reaction SiCl2N(CH3)2* → SiClN(CH3)2* + Cl* on Si-terminated ZrSi2(021) (axes c < a < b); optB88-vdW//rev-vdW-DF2 (remark: not checked against measurements); reaction energy with each species adsorbed separately: -0.50 eV
SiHCH3 adsorbed on Ni-terminated δ-Ni2Si(100) (axes b < a < c); r2SCAN+rVV10//rev-vdW-DF2 (remark: the same calculation in rev-vdW-DF2 missed its lab check); E_f [CH4(g)/SiH4(g)/H2(g) reference]: -1.29 eV
gas-phase dissociative electron attachment e⁻ + SiMe(NH2)2 → SiMe(NH2) + NH2⁻; B2GP-PLYP-D3(BJ)//ωB97X-D3(BJ) (remark: not checked against measurements); thermochemical threshold at 0 K: 2.17 eV
InGaZnO4 (amorphous), O atom (neighbours Zn at 1.97 Å (which has 3 O), Ga at 1.98 Å (5 O), Ga at 2.02 Å (5 O), In at 2.07 Å (5 O); 2.6 Å from the defect) at an O vacancy (charge +1; the missing O was bonded to 3 In and 1 Zn; nearest metals Zn at 1.8 Å, In at 2.2 Å, In at 2.4 Å, In at 2.5 Å and Zn at 3.0 Å); HSE06 on r2SCAN geometries (remark: a learned potential made the glass; this form is never the stable one in HSE06); integrated s spin density within the atom's PAW sphere: 0.006 electrons; l = 1 projected spin population in the atom's PAW augmentation sphere: 0.036 electrons